DFT results

r²SCAN molecular dynamics predicts that the recoil ejection of Cl from the surface of rearranged form of bare β-Ga2O3(010), then modified (O replaced by 2 Cl: 0.7 per nm²) (kick along the outward normal to the Cl atom, which has 2 Cl-Ga bonds to the surface and is outermost, 1.37 nm² cell at 0 K, one trajectory after a recoil of 5.854 eV) has an E_kin,⊥ of the Cl atom at 98.21 fs of 1.06 eV.